Task: estimate the PBE result for a tetragonal rutile vanadium dioxide(100) slab (11.3 Å film) (remark: doubtful: it includes the strain energy of another functional's geometry).
Answer: E_surf 0.47 J m-2

Task: estimate the SevenNet-0 (machine-learned potential) result for an AgAl2Cu(11-20) slab (R3m, rhombohedral) (8.6 Å film).
Answer: E_surf 0.90 J m-2